First-principles data

Within r²SCAN+rVV10, a C atom (in a molecule with no bond to the surface; bonded to 3 H and N; one of 3 alike) of intact adsorbed AlH3(NMe3) on (101)-oriented α-cristobalite SiO2 with a single-silanol surface concentration of 4.9 × 10¹⁴ cm⁻² (θ = 0.61 nm⁻²) is found to have a C-H bond distance of 1.09 Å, a C-N bond distance of 1.48 Å and a z coordinate relative to the highest non-hydrogen atom of the slab without adsorbate of 2.5 Å.